First-principles data

At the r2SCAN level, BaPd5Si2 (Immm) shows a cell volume per atom of 18.1 Å^3/atom. At the r2SCAN level, Ag3CdIn (P21/m) shows a cell volume per atom of 18.9 Å^3/atom. According to r2SCAN, potassium tetraamidozincate (P2₁/c) has a self-trapped hole level depth of 1.77 eV and an energy gain upon hole self-trapping of 0.76 eV. According to r2SCAN, AgLaO₂ (R3̄m) has a cell volume per atom of 19.4 Å^3/atom. At the HSE06 with spin-orbit coupling where it matters, at 300 K level, AuCu₃In₄Te₈ (P1) shows a hole density-of-states effective mass (HSE06) of 0.50 m₀. At the r2SCAN level, N₄YZr₄(001) surface (I4/m) shows a work function Φ of 2.44 eV. According to r2SCAN, C₂TaZr (R3̄m) has a net spin moment of 0.00 μB/atom. At the HSE06 level, Ba3Ta6Si4O26 (P-62m) shows an E_f of -3.09 eV/atom.